First-principles data

Al(CH3)2F(a) → Al(CH3)F(a) + CH3(a) on the rhodium (211) surface | harmonic transition-state theory on RPBE//rev-vdW-DF2 | lg(k_fwd/s⁻¹) at 200 °C: 12.2 | lg(k_fwd/s⁻¹) at 300 °C: 12.2 | lg(k_fwd/s⁻¹) at 400 °C: 12.3 | log10 kb (s⁻¹ per site, unit coverages) at 300 °C: 10.9 | log10 of the reactive sticking probability at 300 °C: 0.0
surface reaction Ir(CH2CHCH2)(ads) + O(ads) → Ir(ads) + CH2CH(CH2)O(ads) on Ir(100) | harmonic transition-state theory on r2SCAN+rVV10//rev-vdW-DF2 (remark: the same calculation in rev-vdW-DF2 missed its lab check on barriers; the saddle is only one stage's, and another may be higher; DFT didn't follow the whole path; an earlier saddle may be higher) | log10 of the forward rate constant in s⁻¹ at 200 °C, per site at unit coverages: -1.2 | log10 of the forward rate constant in s⁻¹ at 300 °C, per site at unit coverages: 1.2 | log10 of the forward rate constant in s⁻¹ at 400 °C, per site at unit coverages: 2.9 | log10 kb (s⁻¹ per site, unit coverages) at 300 °C: 4.8
Mo(CH2CHCHCH2)3(a) → Mo(CH2CHCHCH2)2(a) + CH2CHCHCH2(a) on the molybdenum (110) surface | harmonic transition-state theory on rev-vdW-DF2 (remark: this method missed its lab check on barriers; the barrier may be far too high, as the path may not begin at the reactant's lowest pose; no saddle, as the path falls straight to the products) | lg(k_fwd/s⁻¹) at 200 °C: -1.6 | lg(k_fwd/s⁻¹) at 300 °C: 0.9 | lg(k_fwd/s⁻¹) at 400 °C: 2.7